Task: estimate the r2SCAN+U result for Ni₃O₃F (R-3m, rhombohedral).
Answer: crystallographic density Dx 5.52 g cm⁻³ and DOS at the Fermi level 0.28 per eV per atom

Task: estimate the r2SCAN+rVV10 result for Cs₂AgI₂Cl₄ (I4/mmm, tetragonal).
Answer: crystallographic density Dx 4.26 g cm⁻³, energy relative to competing phases 74 meV per atom and E_coh 2.67 eV/atom

Task: estimate the r2SCAN+U+rVV10 result for PbMnO(BO3) (Pnma).
Answer: formation enthalpy -2.11 eV/atom

Task: estimate the r²SCAN result for Na₆O(SeO₄)₂ (Fm-3m, cubic).
Answer: calculated bandgap energy 2.21 eV

Task: estimate the GGA-PBE result for 21R-carborundum.
Answer: crystallographic density Dx 3.17 g cm⁻³ and E_coh 6.41 eV/atom
Experiment gives SiC (phase not stated) a density of 3.16 g/cm³ and a cohesive energy of 1180 kJ/mol.

Q: What does a test of r2SCAN+rVV10's magnetic order (no splitting calculated) give for Ti2Br3F3 (Amm2)?
A: The mean altermagnetic spin-splitting energy calculated with the HSE06 hybrid functional is 0.000 eV.

Q: What does r2SCAN+rVV10 give for alpha-mercury(II) chromate?
A: The incompressibility is 36 GPa.

Task: estimate the r²SCAN result for GdAuSn (F-43m, cubic).
Answer: formation enthalpy -0.91 eV/atom

Q: What does r²SCAN give for K₂PbI₄ (I4/mmm, tetragonal)?
A: The crystallographic density Dx is 4.04 g cm⁻³, the energy relative to competing phases is 47 meV per atom and the E_coh is 2.63 eV/atom.

Q: What does GGA-PBE give for Pt₂OI₂ (I4₁/amd, tetragonal)?
A: The formation enthalpy is -0.02 eV/atom.

Task: estimate the r²SCAN result for Li₂Mn₃O(BO₃)₂ (Cc, monoclinic).
Answer: crystallographic density Dx 3.52 g cm⁻³, energy relative to competing phases 48 meV per atom and E_coh 5.46 eV/atom

Q: What does r²SCAN give for Ta₃Ga₂ (P4/mbm, tetragonal)?
A: The incompressibility is 201 GPa.